hexagonal Zn2TiWN4 in P6_3/mmc | r²SCAN | V/N: 10.5 Å^3/atom
BeAl2SiN4 in I-4 | r²SCAN | calculated direct gap Eg^dir: 4.04 eV
monoclinic Sr6ZrTi3Tc2O18 in P2_1/c | r2SCAN+U | net magnetization: 0.00 μB/atom
Ag2HfIrO5 in P1 | r²SCAN | formation enthalpy: -1.58 eV per atom
monoclinic SrLaAl in P2/m | r²SCAN | formation enthalpy: -0.29 eV per atom
orthorhombic Hf3P2S3 in Cmcm | r2SCAN+rVV10 | theoretical density: 6.24 g cm⁻³ | energy above the convex hull of competing phases: 203 meV per atom | cohesive energy: 5.93 eV per atom
orthorhombic LaCu2Au4 in Pnma | r²SCAN | formation enthalpy: -0.45 eV per atom
tetragonal ThNI in P4/nmm | HSE | calculated bandgap energy: 3.61 eV
orthorhombic Co3GaGe3 in F222 | r²SCAN | calculated bandgap energy: 0.00 eV
Ni3Pd5Ag in I4mm | r²SCAN | maximum local magnetic moment: 1.11 Bohr magnetons | spontaneous magnetization: 0.36 T | magnitude of the spin polarisation P at the Fermi energy: 54 % | energy of the lowest non-ferromagnetic order relative to the ferromagnetic state: 5 meV per magnetic atom
trigonal Ge3SiO8 in P3_221 | r²SCAN | calculated direct gap Eg^dir: 4.64 eV
rhombohedral YAsF6 in R3, no spin | r2SCAN+rVV10 | calculated bandgap energy: 5.15 eV